Calculated properties

Q: What does transition-state theory on rev-vdW-DF2//r²SCAN+rVV10 give for the reaction Zn-O-H* + InMe3 → Zn-O-InMe2* + CH4 (next cycle's ligand exchange; following O-H* + ZnMe2 → O-ZnMe* + CH4 and then O-ZnMe* + H2O → O-Zn(OH)* + CH4; the grafted Zn is bonded to one O and one OH of the surface) on α-cristobalite SiO2(101) slab with 4.9 single Si–OH groups per square nanometer of surface (1.63 nm² surface cell) (remark: r2SCAN+rVV10 missed its lab check on barriers; a lower path may exist)?
A: The log10(r/s⁻¹) per free site from the gas at 1 Torr and 100 °C is 2.4, the log10(r/s⁻¹) per free site from the gas at 1 Torr and 200 °C is 2.1, the log10(r/s⁻¹) per free site from the gas at 1 Torr and 300 °C is 1.9, the log10(r/s⁻¹) per free site from the gas at 1 Torr and 400 °C is 1.8, the log_10 k(100 °C) for barrier crossing by the adsorbed reactant (k in s⁻¹) is 4.0 and the log_10 k(200 °C) for barrier crossing by the adsorbed reactant (k in s⁻¹) is 5.9.